Computed values

According to r2SCAN+rVV10, Sn2CdI6 (C2/m) (-0.5% [100] uniaxial strain) (remark: without LO-TO splitting) has a highest Γ-point phonon frequency of 140 1/cm.

At the PBEsol level, TaZr2SiC4 (P3m1) ((11-20)-plane biaxial strain: -1.5%) (remark: without LO-TO splitting) shows a highest Γ-point phonon frequency of 767 1/cm.

According to HSE06, TaCr2Mn (F-43m) (+2.4% biaxial strain in the (111) plane) (remark: without LO-TO splitting) has a highest Γ-point phonon frequency of 308 1/cm.

At the HSE06 level, LiRb2Sb (F-43m) (remark: without LO-TO splitting) shows a highest Γ-point phonon frequency of 170 1/cm.